When CuRuTiW [P4mm] is calculated with LDA, the N(E) within ~0.2 eV of EF is 0.727 states/eV per atom and the average band velocity magnitude at EF is 3.227 10⁵ m/s. When CdIn2 [I4/mmm] is calculated with PBEsol, the N(E) within ~0.2 eV of EF is 0.418 states/eV per atom. When C3GeSi4 [Amm2] (+1% uniaxial strain along [001]) is calculated with r2SCAN+D3(BJ), the N(E) within ~0.2 eV of EF is 0.094 states/eV per atom. We ran rSCAN on alpha-Pt2Si (+1.5% uniaxial strain along [001]) and found that its N(E) within ~0.2 eV of EF is 0.233 states/eV per atom and its average band velocity magnitude at EF is 11.44 10⁵ m/s.